DFT results

We ran PBE+D3(BJ) on NbPtS4 (C2/m) and found that its average distance from the S site to its 3 nearest neighbors is 2.444 Å.